Crystal	Space group	System	Functional	Remark	Formation energy [eV/atom]
cubic Ti2FeIr	Fm-3m	-	optPBE-vdW	-	-0.70
orthorhombic Mo2FeCoIr4	Pmmm	2 + 2 superlattice	r2SCAN meta-GGA	-	-0.09
Ir2Co2SiGe	P4/nmm	2 + 2 superlattice	PET-OMat-S (machine-learned potential)	-	-0.24
PtAuNiGa	P4/mmm	2 + 2 superlattice	DFT-LDA	doubtful: it includes the strain energy of another functional's geometry	-0.27
monoclinic KTiO3	C2/m	-	DFT (PBEsol)	-	-2.36
orthorhombic Ir2Rh4Al3Ga3	Pmmm	2 + 2 superlattice	PET-OMat-S (machine-learned potential)	-	-0.80
orthorhombic BaEuZn4Si3Ge	Amm2	1 + 1 superlattice	MACE-MPA-0 (machine-learned potential)	-	-0.33
cubic Mg3ZnSe4	P-43m	-	vdW-DF2	-	-1.26